- ordered ZrTa₂.₅Nb₀.₅O₆ (P1): r2SCAN+D3(BJ)-ATM (remark: doubtful: it includes the strain energy of another functional's geometry) E_mix (ref. ZrNb₃O₆ and ZrTa₃O₆, both R-3) -1.781 meV per atom